First-principles data

Task: estimate the DFT (r2SCAN) result for an O atom (bonded to 3 In and 1 Ga; 3.69 Å from the defect) at interstitial H (charge +1; as a hydroxyl; nearest metals Ga at 2.3 Å, In at 2.4 Å, In at 2.6 Å, Ga at 2.7 Å and In at 2.9 Å) in amorphous In-Ga mixed oxide with a molar In-to-Ga ratio of 1:2 (remark: such values missed their lab check; a learned potential made the glass).
Answer: ¹⁷O quadrupolar coupling constant C_Q 1.34 MHz and η (EFG) 0.85

Q: What does DFT (r2SCAN) give for an O atom (bonded to 2 In, 1 Ga and 1 Zn; 3.41 Å from the defect) at interstitial H (charge +1; as a hydroxyl; nearest metals Ga at 2.4 Å, Zn at 2.5 Å, In at 2.6 Å, In at 3.1 Å and Zn at 3.1 Å) in amorphous phase of InGaZnO<sub>4</sub> (3 K/ps quench) (remark: such values missed their lab check; a learned potential made the glass)?
A: The ¹⁷O quadrupolar coupling constant C_Q is 1.52 MHz and the η (EFG) is 0.71.